DFT results

rhombohedral AsBrHg2 (R-3m)
functional: DFT (PBE)
density of states within about 0.2 eV of the Fermi energy: 0.356 states/eV per atom
Fermi-surface average of vF: 6.124 10⁵ m/s

rhombohedral AgNi (R-3m), +1.5% uniaxial strain along [0001], other dimensions held
functional: WC
remark: doubtful
density of states within about 0.2 eV of the Fermi energy: 1.036 states/eV per atom

tetragonal O4TiW (I-4m2), +3% biaxial strain in the (001) plane
functional: DFT-LDA
density of states within about 0.2 eV of the Fermi energy: 0.378 states/eV per atom
strain energy: 40.50 meV atom⁻¹
average in-plane stress (tensile positive): 19.34 GPa

orthorhombic Al3Pt (Cmmm)
functional: r2SCAN+rVV10
density of states within about 0.2 eV of the Fermi energy: 0.301 states/eV per atom

cubic MnRu (Pm-3m)
functional: WC
remark: doubtful
density of states within about 0.2 eV of the Fermi energy: 0.640 states/eV per atom
Fermi-surface average of vF: 4.962 10⁵ m/s

β-Sn (I41/amd)
functional: r2SCAN meta-GGA
density of states within about 0.2 eV of the Fermi energy: 0.442 states/eV per atom
Fermi-surface average of vF: 13.40 10⁵ m/s
direction-averaged Drude plasma frequency: 9.085 eV
intraband plasma energy for polarisation parallel to the basal plane: 9.341 eV
Drude plasma energy ħω_p along the c axis: 8.552 eV
product of resistivity and electron mean free path, averaged over directions: 8.668 10⁻¹⁶ Ω m²

cubic columbium carbide, on the lattice of NbN
functional: DFT (PBE)
density of states within about 0.2 eV of the Fermi energy: 0.343 states/eV per atom
Fermi-surface average of vF: 8.507 10⁵ m/s

cubic molybdenum monocarbide (Fm-3m)
functional: WC
density of states within about 0.2 eV of the Fermi energy: 0.640 states/eV per atom

tetragonal Ge5Pb3Sn2 (I-4m2)
functional: DFT (PBEsol)
density of states within about 0.2 eV of the Fermi energy: 0.138 states/eV per atom

tetragonal Ga2STe (P4/mmm)
functional: PW91
remark: doubtful
density of states within about 0.2 eV of the Fermi energy: 0.398 states/eV per atom
Fermi-surface average of vF: 6.918 10⁵ m/s

rhombohedral BiO3Ru (R3c), +1.2% uniaxial strain along [0001]
functional: DFT (PBE)
density of states within about 0.2 eV of the Fermi energy: 0.675 states/eV per atom

hexagonal ReSTe (P6_3mc)
functional: DFT (PBE)
density of states within about 0.2 eV of the Fermi energy: 0.781 states/eV per atom